Computed values

## BiTeI (P63mc), sheet, 4 layers
r²SCAN+D4 results
hole effective mass (harmonic mean over directions): 0.952 m0

## Hf4ZnSn (C2/m), (010) surface, 7.3 Å film
DFT (PBE) results
work function φ: 3.69 eV

## ordered GaTe0.25Se0.5S0.25 (P3m1), Hg_Ga defect (site 2 of 4), substitution level 1/16
r²SCAN+D3(BJ) results
substitutional energy: 1.30 eV

## ordered SnS1.5Te0.25Se0.25 (Pm)
r2SCAN meta-GGA results
remark: doubtful: the gap is so narrow that the bands may be inverted
average electron effective mass: 0.31 m0

## wurtzite indium monoarsenide, (10-10)-oriented surface, film thickness 15.1 Å
r2SCAN meta-GGA results
conduction band minimum below the vacuum level: 4.49 eV
experiment: InAs (zincblende, F-43m): electron affinity = 4.9 eV (298 K)

## ordered InP0.8As0.2 (Imm2), (100)-oriented surface, film thickness 8.5 Å
r2SCAN meta-GGA results
remark: doubtful: it includes the strain energy of another functional's geometry
surface energy σ: 0.67 J/m²

## CoNiSi4 (C2/m), (100) surface, 6.2 Å film
DFT (PBE) results
remark: doubtful
density of states N(E) averaged over approximately E_F ± 0.2 eV: 0.228 states/eV per atom

## Sn6TeSSe10, nanosheet
r2SCAN meta-GGA results
hole effective mass (harmonic mean over directions): 0.414 m0
mixing energy relative to isostructural Sn3SSe5 and Sn3TeSe5 sheets: 0.120 meV atom⁻¹

## NbVN2 (P3m1)
MACE-MPA-0 (machine-learned potential) results
remark: doubtful: it relaxed to a cell whose proportions differ from the given one's by over 8%; without LO-TO splitting
highest-frequency Γ mode without LO–TO splitting: 488 cm-1

## 3R-MoSe2 (R3m), sheet, 2 layers
rVV10 results
hole effective mass (harmonic mean over directions): 1.330 m0

## ditantalum pentoxide (Ta2O5) (Cmmm), W_Ta defect, dopant: W, 25%
DFT (PBEsol) results
lattice constant a: 3.837 Å
unit-cell parameter b: 12.95 Å
lattice constant c: 3.846 Å
mean dopant–neighbour distance over the 6 closest atoms: 1.963 Å
change in average atomic volume: -1.093 %

## Sn2V (Fddd), (010)-oriented surface, film thickness 7.1 Å
DFT (PBEsol) results
work function φ: 4.25 eV

## aluminum(III) oxide (Al2O3), (100) thin film, roughly 12 Å in thickness, outermost Al sites occupied by Ga
DFT (PBEsol) results
conduction band minimum below the vacuum level: 3.49 eV

## GeSi3C3Sn (Cm), P_Si defect (next to 4 C), dopant: P, 16.7%
DFT (PBEsol) results
lattice constant a: 12.60 Å
unit-cell parameter b: 3.416 Å
lattice constant c: 6.007 Å
mean dopant–neighbour distance over the 4 closest atoms: 2.172 Å
change in average atomic volume: 1.571 %

## triiron tetraoxide (Fe3O4) (F-43m), Al_Fe defect (site 1 of 3), substitution level 1/12
r2SCAN meta-GGA results
remark: doubtful: it includes the strain energy of another functional's geometry
substitutional energy: -4.04 eV

## B1 lanthanum monotelluride
RPBE results
density of states N(E) averaged over approximately E_F ± 0.2 eV: 0.591 states/eV per atom
average band velocity magnitude at E_F: 8.112 10⁵ m/s